Simulation summary

## (001)-oriented fluorinated monoclinic HfO2 with 7.6 bridging F per nm², then modified by 5.7 exchanges per nm² of O for 2 F, recoil ejection of F from the surface, individual trajectory of fluorine recoiling perpendicularly outward from 2.37 Å below the slab's highest atom, initial kinetic energy 16.62 eV, 3 F–Hf bonds to the surface, 0 K, 1.06 nm² cell
r²SCAN molecular dynamics results
outward normal displacement of F at t = 4.18 fs: 0.54 angstrom
outward normal displacement of F at t = 8.55 fs: 1.08 angstrom
outward normal displacement of F at t = 12.65 fs: 1.51 angstrom
outward normal displacement of F at t = 18.45 fs: 2.01 angstrom
outward normal displacement of F at t = 25.92 fs: 2.53 angstrom
outward normal displacement of F at t = 34.25 fs: 3.02 angstrom